DFT (r2SCAN) gives Ag3Mg2SbO6 (#151) a pressure derivative of the band gap of 17.0 meV/GPa, a calculated band-gap deformation potential dE_g/d ln V of -1.98 eV, a calculated dE_g^dir/d ln V of -2.20 eV and a bulk modulus B of 117 GPa.